When tetragonal AlFeW (space group I4mm) is calculated with DFT-r2SCAN, the absolute value of the spin moment μS at the Fe site (SOC included) is 1.70 μ_B.

When cubic InLi4F7 (space group F-43m) is calculated with DFT-r2SCAN, the avg. Bader charge (Li) is 0.91 e, the avg. Bader charge (In) is 2.21 e and the avg. Bader charge (F) is -0.84 e.

When tetragonal AgNi3La2Ge4 (space group P-4m2) is calculated with DFT-r2SCAN, the unscreened Drude ħω_p is 4.50 eV, the lowest bare plasma energy over all polarisations is 3.70 eV, the lowest plasmon energy is 14.80 eV, the solar energy absorption of an opaque layer is 45 %, the light transmittance τv of a 10 nm layer is 32 % and the bandwidth of hyperbolic dispersion is 0.00 eV.

We ran r2SCAN+U+rVV10 on KHgMnCl5 (space group C2/c) and found that its electron effective mass is 0.74 m₀.

We ran r2SCAN+rVV10 on orthorhombic AlSAt (space group Pca2_1) and found that its Bader volume averaged over Al sites is 6.0 Å^3, its Bader volume averaged over S sites is 33.5 Å^3 and its Bader volume averaged over At sites is 56.2 Å^3.

We ran DFT-HSE06 on orthorhombic ordered Cs0.5Rb0.5PbBi (space group Imm2) and found that its theoretical band gap is 0.50 eV.

When NiAl8 (space group I4/mmm) is calculated with DFT-r2SCAN, the unscreened Drude ħω_p is 8.26 eV, the lowest bare plasma energy over all polarisations is 7.81 eV, the lowest plasmon energy is 16.39 eV, the LSPR quality factor −ε′/ε″ (λ = 633 nm) is 1.0, the solar energy absorption of an opaque layer is 18 % and the light transmittance τv of a 10 nm layer is 11 %.

We ran r2SCAN+rVV10 on tetragonal aluminum thiophosphate (space group P-42c) and found that its Al 3p electron count per atom (filled states) is 1.6, its P 3p electron count per atom (filled states) is 2.8, its S 3p electron count per atom (filled states) is 4.5 and its mean energy of the filled sulfur 3p states measured from the valence band edge is -2.49 eV.